Relaxed structures from a DFT study of Be on Si's site at the 90° Shockley partial in Si (Fd-3m)

They can include metastable forms and reference structures, such as a clean host or a free molecule. Learned potentials proposed many of the starting structures, and made any amorphous part.

The defect in the dipole's cell (BeSi575, charge +2), relaxed in r2SCAN:
576
Lattice="18.8433 -18.9121 -0.0004 21.0148 18.9121 -0.0003 0 0 15.3992" pbc="T T T"
Si 16.435 -12.995 0.042
Si 23.075 -12.995 0.045
Si 18.655 -12.209 0.037
Si 25.252 -12.164 0.038
Si 11.928 -9.84 0.03
Si 9.708 -5.783 0.046
Si 32.941 6.674 0.048
Si 26.259 9.064 0
Si 28.496 9.868 0.033
Si 15.155 12.17 0.022
Si 21.752 12.213 0.035
Si 17.328 13.004 0.03
Si 23.968 12.999 0.045
Si 20.995 -16.154 0.097
Si 16.525 -15.36 0.079
Si 7.476 -6.648 0.05
Si 9.697 -3.369 0.067
Si 31.783 -2.88 0.12
Si 5.062 -2.748 0.105
Si 37.837 -0.403 0.129
Si 35.315 2.753 0.084
Si 8.646 2.891 0.129
Si 30.704 3.42 0.081
Si 4.334 3.563 0.1
Si 30.707 5.827 0.054
Si 17.206 15.362 0.078
Si 23.862 15.36 0.086
Si 19.39 16.162 0.079
Si 2.464 0.4 0.183
Si 35.517 0.381 0.153
Si 4.725 -0.395 0.257
Si 9.09 0.614 0.533
Si 31.264 -0.62 0.589
Si 11.363 0.623 1.422
Si 29.028 -0.633 1.503
Si 15.757 -0.396 1.689
Si 24.688 0.412 1.719
Si 26.424 -3.601 1.822
Si 13.154 -3.471 1.822
Si 19.912 -3.538 1.829
Si 28.633 -2.919 1.807
Si 15.456 -2.742 1.818
Si 22.149 -2.734 1.822
Si 22.428 -0.383 1.764
Si 18.022 0.391 1.752
Si 18.297 2.742 1.814
Si 24.976 2.759 1.832
Si 11.777 2.905 1.782
Si 20.532 3.548 1.826
Si 27.268 3.5 1.846
Si 13.993 3.59 1.8
Si 14.055 5.929 1.842
Si 15.291 -9.834 1.926
Si 21.94 -9.849 1.918
Si 28.52 -9.804 1.867
Si 17.523 -9.054 1.916
Si 24.138 -9.046 1.909
Si 30.741 -6.799 1.869
Si 17.562 -6.688 1.875
Si 24.161 -6.701 1.872
Si 13.087 -5.851 1.877
Si 19.796 -5.9 1.867
Si 26.366 -5.936 1.85
Si 20.639 5.909 1.866
Si 27.337 5.878 1.889
Si 16.261 6.698 1.861
Si 22.87 6.7 1.876
Si 9.684 6.793 1.86
Si 16.281 9.045 1.9
Si 22.903 9.066 1.916
Si 11.906 9.799 1.868
Si 18.477 9.853 1.911
Si 25.133 9.851 1.929
Si 18.434 12.212 1.95
Si 17.668 -16.145 2.009
Si 19.875 -15.357 2.011
Si 13.082 -13.009 1.976
Si 19.771 -12.998 1.967
Si 15.31 -12.207 1.963
Si 21.973 -12.206 1.962
Si 10.814 -9.017 1.957
Si 10.829 -6.614 1.959
Si 32.917 -5.983 1.959
Si 6.319 -5.882 1.98
Si 32.855 -3.649 2.031
Si 6.242 -3.511 2.017
Si 34.98 -2.755 2.028
Si 8.466 -2.648 2.027
Si 31.944 2.675 2.028
Si 5.433 2.765 2.035
Si 34.167 3.531 2.009
Si 7.566 3.655 2.04
Si 7.504 5.986 1.969
Si 29.591 6.65 1.968
Si 29.608 9.05 1.962
Si 25.107 12.222 1.964
Si 20.633 13.005 1.961
Si 20.514 15.365 2.001
Si 22.718 16.152 2.012
Si 1.361 -0.403 2.081
Si 38.944 0.4 2.058
Si 34.585 -0.41 2.178
Si 5.8 0.419 2.202
Si 8.081 -0.314 2.391
Si 32.318 0.341 2.402
Si 12.382 -0.306 3.418
Si 28.04 0.32 3.476
Si 25.755 -0.395 3.622
Si 14.681 0.402 3.593
Si 16.56 -3.536 3.75
Si 18.822 -2.751 3.75
Si 25.427 -2.74 3.736
Si 12.03 -2.647 3.74
Si 19.098 -0.398 3.689
Si 21.353 0.409 3.696
Si 15.005 2.746 3.719
Si 17.228 3.532 3.742
Si 10.772 3.752 3.732
Si 18.634 -9.839 3.846
Si 25.223 -9.829 3.839
Si 27.422 -9.054 3.793
Si 14.168 -9.044 3.847
Si 20.85 -9.05 3.838
Si 14.2 -6.663 3.807
Si 20.886 -6.688 3.799
Si 27.426 -6.735 3.779
Si 29.646 -6.057 3.779
Si 16.455 -5.9 3.795
Si 23.101 -5.888 3.791
Si 29.65 -3.752 3.751
Si 23.208 -3.529 3.754
Si 28.398 2.665 3.756
Si 21.618 2.763 3.753
Si 23.875 3.553 3.761
Si 17.331 5.891 3.782
Si 23.975 5.917 3.801
Si 10.778 6.056 3.774
Si 13 6.732 3.772
Si 19.544 6.695 3.794
Si 26.226 6.687 3.817
Si 13.003 9.051 3.795
Si 19.574 9.057 3.832
Si 15.201 9.829 3.83
Si 21.789 9.849 3.844
Si 20.993 -16.153 3.943
Si 16.547 -15.346 3.932
Si 16.447 -12.984 3.893
Si 23.074 -12.995 3.893
Si 18.664 -12.202 3.887
Si 25.251 -12.164 3.887
Si 11.928 -9.841 3.88
Si 7.475 -6.645 3.901
Si 9.707 -5.782 3.896
Si 9.697 -3.368 3.917
Si 35.346 2.766 3.944
Si 30.725 3.393 3.923
Si 4.333 3.562 3.948
Si 30.715 5.809 3.899
Si 32.945 6.673 3.897
Si 26.257 9.067 3.853
Si 28.494 9.871 3.885
Si 15.169 12.165 3.877
Si 21.752 12.214 3.881
Si 17.343 13 3.884
Si 23.968 12.999 3.892
Si 17.239 15.356 3.938
Si 23.861 15.361 3.932
Si 19.416 16.162 3.942
Si 31.776 -2.884 3.968
Si 5.062 -2.747 3.951
Si 37.93 -0.391 4.02
Si 2.455 0.399 4.014
Si 8.645 2.891 3.979
Si 4.719 -0.394 4.094
Si 35.676 0.409 4.068
Si 31.334 -0.607 4.389
Si 9.086 0.614 4.383
Si 29.077 -0.616 5.313
Si 11.36 0.623 5.272
Si 15.762 -0.396 5.545
Si 22.434 -0.383 5.618
Si 18.03 0.391 5.614
Si 24.693 0.409 5.572
Si 11.776 2.904 5.632
Si 28.519 -9.803 5.716
Si 30.74 -6.791 5.713
Si 17.562 -6.687 5.726
Si 24.168 -6.694 5.72
Si 13.088 -5.851 5.728
Si 19.795 -5.899 5.719
Si 26.374 -5.926 5.698
Si 26.44 -3.587 5.666
Si 13.156 -3.471 5.673
Si 19.91 -3.537 5.681
Si 28.654 -2.9 5.652
Si 15.459 -2.742 5.671
Si 22.145 -2.734 5.675
Si 18.297 2.743 5.668
Si 24.984 2.756 5.679
Si 20.532 3.547 5.683
Si 27.281 3.493 5.688
Si 13.992 3.589 5.65
Si 14.055 5.928 5.693
Si 20.638 5.909 5.719
Si 27.342 5.873 5.736
Si 16.263 6.694 5.71
Si 22.869 6.701 5.731
Si 9.684 6.793 5.71
Si 16.286 9.039 5.749
Si 11.905 9.804 5.715
Si 13.087 -13.007 5.826
Si 19.779 -12.991 5.818
Si 15.314 -12.204 5.813
Si 21.98 -12.2 5.813
Si 15.292 -9.832 5.777
Si 21.945 -9.843 5.768
Si 17.525 -9.052 5.766
Si 10.815 -9.016 5.807
Si 24.143 -9.04 5.759
Si 10.829 -6.613 5.809
Si 32.922 -5.985 5.806
Si 6.316 -5.879 5.83
Si 7.502 5.986 5.819
Si 29.598 6.644 5.811
Si 29.61 9.047 5.808
Si 22.901 9.067 5.768
Si 18.482 9.849 5.761
Si 25.131 9.852 5.781
Si 18.444 12.206 5.802
Si 25.105 12.225 5.816
Si 20.643 13 5.813
Si 17.687 -16.137 5.864
Si 19.889 -15.349 5.863
Si 32.86 -3.652 5.874
Si 6.238 -3.508 5.867
Si 34.989 -2.756 5.869
Si 8.463 -2.647 5.877
Si 1.409 -0.399 5.944
Si 39.025 0.415 5.929
Si 31.959 2.661 5.878
Si 5.428 2.765 5.885
Si 34.177 3.532 5.859
Si 7.562 3.654 5.89
Si 20.532 15.359 5.857
Si 22.732 16.151 5.867
Si 34.624 -0.406 6.021
Si 5.786 0.417 6.051
Si 8.073 -0.313 6.239
Si 32.35 0.324 6.239
Si 12.379 -0.307 7.266
Si 28.086 0.322 7.313
Si 14.675 0.402 7.441
Si 19.119 -0.398 7.549
Si 25.794 -0.393 7.464
Si 27.424 -9.05 7.642
Si 20.89 -6.685 7.648
Si 27.431 -6.73 7.626
Si 29.651 -6.048 7.626
Si 16.458 -5.899 7.646
Si 23.105 -5.884 7.64
Si 29.666 -3.741 7.597
Si 16.565 -3.534 7.603
Si 23.217 -3.525 7.602
Si 18.829 -2.75 7.606
Si 25.438 -2.735 7.582
Si 12.028 -2.647 7.589
Si 21.386 0.405 7.564
Si 15.003 2.745 7.569
Si 28.414 2.668 7.601
Si 21.627 2.761 7.607
Si 17.225 3.535 7.593
Si 23.887 3.545 7.614
Si 10.771 3.753 7.581
Si 17.329 5.893 7.635
Si 10.777 6.057 7.624
Si 12.998 6.735 7.62
Si 19.543 6.696 7.646
Si 13.001 9.056 7.643
Si 16.452 -12.98 7.743
Si 23.075 -12.993 7.746
Si 18.669 -12.199 7.738
Si 25.253 -12.162 7.737
Si 11.931 -9.838 7.73
Si 18.638 -9.836 7.697
Si 25.225 -9.826 7.689
Si 14.17 -9.041 7.698
Si 20.854 -9.047 7.688
Si 14.203 -6.66 7.658
Si 7.474 -6.645 7.749
Si 9.707 -5.781 7.745
Si 30.721 5.811 7.744
Si 23.98 5.912 7.653
Si 26.232 6.68 7.666
Si 32.95 6.677 7.746
Si 19.574 9.058 7.685
Si 26.258 9.063 7.702
Si 15.203 9.822 7.676
Si 21.788 9.851 7.697
Si 28.494 9.871 7.73
Si 15.174 12.154 7.72
Si 21.753 12.214 7.737
Si 17.346 12.996 7.73
Si 23.969 13 7.747
Si 20.995 -16.152 7.8
Si 16.555 -15.342 7.783
Si 9.695 -3.367 7.766
Si 31.8 -2.889 7.816
Si 5.063 -2.746 7.807
Si 35.358 2.768 7.791
Si 8.643 2.892 7.828
Si 30.74 3.398 7.768
Si 4.335 3.564 7.802
Si 17.242 15.351 7.782
Si 23.864 15.362 7.79
Si 19.421 16.16 7.786
Si 37.963 -0.391 7.856
Si 2.464 0.401 7.889
Si 35.728 0.416 7.895
Si 4.724 -0.393 7.959
Si 31.402 -0.606 8.249
Si 9.083 0.614 8.231
Si 29.149 -0.619 9.145
Si 11.358 0.622 9.12
Si 15.756 -0.396 9.391
Si 26.378 -5.922 9.546
Si 26.453 -3.584 9.509
Si 13.154 -3.471 9.523
Si 19.924 -3.534 9.535
Si 28.664 -2.892 9.499
Si 15.456 -2.741 9.519
Si 22.167 -2.731 9.53
Si 22.492 -0.385 9.487
Si 18.022 0.393 9.456
Si 24.787 0.398 9.451
Si 18.297 2.744 9.516
Si 25.003 2.753 9.534
Si 11.774 2.904 9.481
Si 20.532 3.549 9.53
Si 27.296 3.485 9.538
Si 13.99 3.59 9.499
Si 14.054 5.929 9.542
Si 15.296 -9.827 9.627
Si 21.945 -9.843 9.619
Si 28.519 -9.801 9.566
Si 17.528 -9.049 9.617
Si 24.143 -9.038 9.609
Si 30.738 -6.786 9.564
Si 17.568 -6.683 9.577
Si 24.172 -6.692 9.569
Si 32.928 -6.002 9.646
Si 13.088 -5.85 9.577
Si 19.803 -5.896 9.57
Si 20.639 5.91 9.568
Si 27.349 5.869 9.587
Si 16.26 6.698 9.563
Si 22.87 6.701 9.578
Si 9.684 6.795 9.56
Si 16.282 9.045 9.604
Si 22.903 9.066 9.618
Si 11.903 9.809 9.565
Si 18.478 9.85 9.613
Si 25.133 9.851 9.63
Si 17.676 -16.142 9.721
Si 19.881 -15.353 9.718
Si 13.094 -13.001 9.674
Si 19.775 -12.993 9.671
Si 15.319 -12.199 9.662
Si 21.977 -12.201 9.664
Si 10.816 -9.014 9.655
Si 10.829 -6.612 9.658
Si 6.319 -5.881 9.68
Si 32.861 -3.681 9.723
Si 6.241 -3.51 9.719
Si 34.981 -2.758 9.702
Si 8.465 -2.648 9.728
Si 31.979 2.661 9.711
Si 5.431 2.766 9.738
Si 34.182 3.54 9.703
Si 7.565 3.656 9.741
Si 7.503 5.988 9.67
Si 29.598 6.653 9.652
Si 29.61 9.052 9.654
Si 18.437 12.208 9.655
Si 25.107 12.223 9.666
Si 20.636 13.003 9.666
Si 20.521 15.362 9.712
Si 22.724 16.153 9.723
Si 1.387 -0.4 9.81
Si 34.657 -0.398 9.811
Si 38.986 0.405 9.805
Si 5.796 0.419 9.908
Si 8.079 -0.313 10.092
Si 32.426 0.342 10.099
Si 12.378 -0.306 11.115
Si 28.307 0.31 11.214
Si 14.674 0.403 11.289
Si 29.676 -3.732 11.444
Si 18.826 -2.749 11.45
Si 25.476 -2.739 11.442
Si 12.028 -2.646 11.439
Si 19.107 -0.398 11.386
Si 25.918 -0.412 11.358
Si 21.369 0.408 11.391
Si 15.002 2.746 11.417
Si 17.225 3.535 11.441
Si 10.772 3.752 11.431
Si 18.636 -9.839 11.547
Si 25.225 -9.826 11.539
Si 14.17 -9.04 11.547
Si 20.854 -9.047 11.539
Si 27.422 -9.048 11.493
Si 14.203 -6.66 11.507
Si 20.896 -6.685 11.5
Si 27.43 -6.727 11.476
Si 29.644 -6.038 11.476
Si 16.457 -5.899 11.495
Si 23.115 -5.882 11.492
Si 16.563 -3.535 11.45
Si 23.24 -3.523 11.459
Si 28.447 2.68 11.453
Si 21.627 2.762 11.451
Si 23.887 3.549 11.457
Si 17.329 5.894 11.484
Si 23.98 5.914 11.499
Si 10.777 6.057 11.473
Si 12.997 6.733 11.47
Si 19.542 6.697 11.495
Si 26.232 6.682 11.512
Si 12.999 9.054 11.491
Si 19.573 9.059 11.535
Si 15.197 9.829 11.533
Si 21.788 9.85 11.546
Si 16.534 -15.354 11.637
Si 16.442 -12.99 11.595
Si 23.076 -12.993 11.595
Si 18.661 -12.204 11.589
Si 25.252 -12.161 11.588
Si 11.932 -9.833 11.579
Si 7.476 -6.647 11.6
Si 9.707 -5.782 11.595
Si 9.697 -3.368 11.616
Si 31.778 -2.819 11.595
Si 35.329 2.752 11.646
Si 30.743 3.436 11.584
Si 30.722 5.836 11.584
Si 32.951 6.684 11.59
Si 26.259 9.064 11.55
Si 28.496 9.869 11.581
Si 15.16 12.164 11.581
Si 21.752 12.213 11.586
Si 17.333 12.999 11.583
Si 23.968 12.999 11.596
Si 17.218 15.355 11.625
Si 23.862 15.361 11.639
Si 19.401 16.159 11.644
Si 20.995 -16.153 11.65
Si 5.063 -2.748 11.656
Si 37.898 -0.399 11.739
Si 2.464 0.4 11.74
Si 8.645 2.891 11.679
Si 4.335 3.564 11.652
Be 31.518 -0.668 11.842
Si 4.725 -0.394 11.808
Si 35.618 0.389 11.777
Si 9.087 0.614 12.083
Si 11.36 0.623 12.971
Si 29.298 -0.572 13.188
Si 15.756 -0.396 13.238
Si 24.734 0.402 13.249
Si 22.456 -0.385 13.305
Si 18.021 0.393 13.301
Si 11.776 2.905 13.331
Si 13.992 3.591 13.349
Si 28.515 -9.805 13.415
Si 30.727 -6.798 13.408
Si 17.561 -6.691 13.425
Si 24.185 -6.681 13.422
Si 13.088 -5.85 13.427
Si 19.797 -5.901 13.417
Si 26.397 -5.905 13.402
Si 26.494 -3.558 13.379
Si 13.154 -3.471 13.372
Si 19.915 -3.539 13.378
Si 28.733 -2.87 13.374
Si 15.456 -2.741 13.368
Si 22.155 -2.734 13.37
Si 18.296 2.744 13.364
Si 24.997 2.752 13.374
Si 20.532 3.549 13.376
Si 27.294 3.489 13.381
Si 14.054 5.93 13.391
Si 20.639 5.91 13.416
Si 27.346 5.871 13.432
Si 16.261 6.698 13.412
Si 22.87 6.701 13.426
Si 9.682 6.792 13.409
Si 11.9 9.8 13.413
Si 13.062 -13.028 13.523
Si 19.777 -12.992 13.519
Si 15.296 -12.22 13.512
Si 21.979 -12.198 13.513
Si 15.285 -9.843 13.476
Si 21.949 -9.839 13.469
Si 17.519 -9.059 13.466
Si 10.815 -9.015 13.506
Si 24.149 -9.031 13.459
Si 10.829 -6.613 13.508
Si 32.897 -5.977 13.504
Si 6.319 -5.882 13.53
Si 32.799 -3.643 13.534
Si 7.502 5.985 13.519
Si 29.599 6.648 13.506
Si 16.281 9.044 13.453
Si 29.61 9.049 13.507
Si 22.902 9.067 13.466
Si 18.476 9.853 13.462
Si 25.133 9.851 13.479
Si 18.434 12.211 13.503
Si 25.107 12.222 13.515
Si 20.635 13 13.515
Si 17.675 -16.142 13.566
Si 19.88 -15.352 13.565
Si 6.242 -3.511 13.568
Si 34.938 -2.772 13.55
Si 8.465 -2.648 13.577
Si 34.38 -0.463 13.629
Si 38.983 0.407 13.645
Si 31.871 2.683 13.568
Si 5.432 2.765 13.587
Si 34.133 3.5 13.555
Si 7.565 3.654 13.591
Si 20.518 15.358 13.558
Si 22.72 16.15 13.57
Si 1.384 -0.403 13.655
Si 5.796 0.418 13.756
Si 8.08 -0.314 13.942
Si 31.875 0.318 13.875
Si 12.38 -0.306 14.965
Si 28.051 0.334 15.044
Si 14.676 0.402 15.139
Si 19.105 -0.398 15.232
Si 25.76 -0.399 15.174
Si 21.365 0.408 15.234
Si 27.422 -9.055 15.343
Si 20.888 -6.69 15.347
Si 27.429 -6.735 15.331
Si 29.651 -6.07 15.333
Si 16.456 -5.9 15.344
Si 23.104 -5.889 15.339
Si 29.666 -3.768 15.323
Si 16.562 -3.536 15.298
Si 23.215 -3.53 15.3
Si 18.825 -2.751 15.297
Si 25.44 -2.742 15.283
Si 12.029 -2.646 15.289
Si 15.003 2.746 15.267
Si 28.39 2.68 15.319
Si 21.624 2.762 15.298
Si 17.226 3.534 15.291
Si 23.884 3.549 15.302
Si 10.773 3.753 15.281
Si 17.329 5.893 15.333
Si 23.98 5.914 15.347
Si 10.777 6.057 15.323
Si 12.998 6.733 15.32
Si 19.543 6.697 15.343
Si 12.999 9.054 15.341
Si 18.631 -9.844 15.395
Si 25.224 -9.829 15.39
Si 20.849 -9.052 15.387
Si 14.167 -9.044 15.397
Si 14.201 -6.663 15.356
Si 26.231 6.683 15.361
Si 19.573 9.059 15.383
Si 15.195 9.833 15.379
Si 21.788 9.85 15.395
